First-principles data

Cd6Te5Se [Cm] by GGA-PBEsol => formation energy -0.40 eV/atom
Rh3Co4Ti [Pmm2] by GGA-PBEsol => formation energy -0.11 eV/atom
Pd5 Se1 Sn1 Te1 [Cmmm] by LDA (remark: doubtful: it includes the strain energy of another functional's geometry) => formation energy -0.38 eV/atom
AgHg2GaSe4 [I-42m] by HSE => formation energy -0.44 eV/atom
Ir1 La4 Ru1 [Cmmm] by LDA (remark: doubtful: it includes the strain energy of another functional's geometry) => formation energy -0.32 eV/atom
Ga1 In2 P3 [Cm] by GGA-PBEsol => formation energy -0.25 eV/atom
Ca1 Hg1 O2 [P63/mmc] by r2SCAN+D3(BJ)-ATM => formation energy -1.95 eV/atom
InAl3P2As2 [R3m] by vdW-DF3-opt1 (remark: doubtful: it includes the strain energy of another functional's geometry) => formation energy -0.46 eV/atom
Be1 S5 Zn4 [R3m] by GAM (remark: doubtful: it includes the strain energy of another functional's geometry) => formation energy -0.60 eV/atom
C3 Ta3 W1 [R3m] by MACE-MPA-0 (machine-learned potential) => formation energy -0.40 eV/atom
Hf4 S2 Se10 Ti1 Zr1 [P1] by r2SCAN+D3(BJ) => formation energy -1.57 eV/atom
Ag1 Al2 Mn1 [P4/mmm] by MS-B86bl (remark: doubtful: it includes the strain energy of another functional's geometry) => formation energy -0.23 eV/atom
As1 N1 Sr2 Zn1 [P21/m] by MS-PBEl (remark: doubtful: it includes the strain energy of another functional's geometry) => formation energy -0.79 eV/atom
La3YCo2In2 [Cm] by vdW-DF2 (remark: doubtful: it includes the strain energy of another functional's geometry) => formation energy -0.27 eV/atom
Ni2PTe2 [P63/mmc] by r2SCAN+rVV10 => formation energy -0.27 eV/atom
Al1 Bi4 Ga3 O12 [P2] by r²SCAN => formation energy -1.86 eV/atom
B4 Pd5 Pt1 [C2] by PET-OMAD-S (machine-learned potential) => formation energy -0.21 eV/atom
As2 Ba3 Ir3 Ni1 Ru2 Sb4 [C2] by BEEF-vdW (remark: doubtful: it includes the strain energy of another functional's geometry) => formation energy -0.50 eV/atom
Mg2Y3Au3Zn [Amm2] by HSE (remark: doubtful: it includes the strain energy of another functional's geometry) => formation energy -0.73 eV/atom
Al2 Fe3 Si1 [P63/mmc] by HSE (remark: doubtful: it includes the strain energy of another functional's geometry) => formation energy -0.16 eV/atom
C2 Ga13 [R-3m] by r²SCAN => formation energy 0.15 eV/atom
KFeAs [P4/nmm] by MACE-MPA-0 (machine-learned potential) => formation energy -0.24 eV/atom
C3 Ca3 Se1 [P-6m2] by r2SCAN+D3(BJ)-ATM => formation energy -0.83 eV/atom
Al1 In3 P1 Sb3 [R3m] by r²SCAN => formation energy -0.24 eV/atom
CeAu4Zn2 [I4/mmm] by MACE-MPA-0 (machine-learned potential) => formation energy -0.47 eV/atom
H6 Ni1 Sr1 [R-3m] by HSE => formation energy -0.31 eV/atom
Ge1 Rh1 Sc1 [Pnma] by r²SCAN => formation energy -1.07 eV/atom
spinel CdIn2O4 [Fd-3m] by r²SCAN => formation energy -1.70 eV/atom
Ag8In3 [C2/m] by r²SCAN => formation energy -0.05 eV/atom
Ti2Nb4Mo8AlAg [C2/m] by PET-OMat-S (machine-learned potential) => formation energy 0.07 eV/atom
Au3 Sc3 Sn1 Zn2 [Amm2] by GGA-PBEsol => formation energy -0.69 eV/atom
Ge2TeS3 [C2] by HSE => formation energy -0.27 eV/atom